{"formula": "Ta", "sg": "Im3̄m", "case": "(112)[1̄1̄1] shear at a constant hydrostatic pressure of 8 GPa, other stress components relaxed, stress and strain relative to the hydrostatic state", "xc": "r2SCAN meta-GGA", "d(Ta–Ta) (most elongated Ta–Ta bond, shear strain γ = 0%) [Å]": 3.262, "d(Ta–Ta) (most elongated Ta–Ta bond, shear strain γ = 1.4%) [Å]": 3.286, "d(Ta–Ta) (most elongated Ta–Ta bond, shear strain γ = 3.5%) [Å]": 3.323, "d(Ta–Ta) (most elongated Ta–Ta bond, shear strain γ = 7%) [Å]": 3.382, "d(Ta–Ta) (most elongated Ta–Ta bond, shear strain γ = 10.5%) [Å]": 3.443, "d(Ta–Ta) (most elongated Ta–Ta bond, shear strain γ = 14%) [Å]": 3.496}